Simulation summary

According to SCAN, YScInAlO6 (No. 146) has a mixing energy relative to Sc2InAlO6 and Y2InAlO6 in the R3 structure of 20.48 meV per atom.